formula & system & theory & quadrupole coupling eQVzz/h of ⁶⁹Ga [MHz] & net spin on the atom (in its Voronoi cell) [electrons] \\
\hline
hexagonal gallium(III) nitride & manganese-fluorine pair (Mn_Ga–F_i), charge 0, spin 3/2, about Cs symmetry, nucleus: Ga with 4 N at 1.93 to 1.94 Å, 3.26 Å from the atom with the most spin, mean of 2 alike & r²SCAN on HSE06 geometries & 4.24 & 0.010 \\